Simulation summary

Na$_2$PtS$_2$ (#36) / HSE06+D3 / theoretical least direct gap: 2.86 eV / theoretical band gap with spin-orbit coupling: 2.32 eV / density: 5.44 g/cm³ / energy above competing phases: -30 meV/atom
CsCl-type NiSi, (100) facet / the study of adsorption in BEEF-vdW (on RPBE's structures) / spread of the adsorption energy of H over BEEF-vdW's ensemble: 0.14 eV / spread of the adsorption energy of S over BEEF-vdW's ensemble: 0.25 eV / spread of the adsorption energy of H less that of S over BEEF-vdW's ensemble: 0.21 eV
AlLa$_3$ (#221), (110) facet / r²SCAN / work function: 2.74 eV
BaSr3Bi2O (I4mm) / QSGW / least direct gap by QSGW: 1.96 eV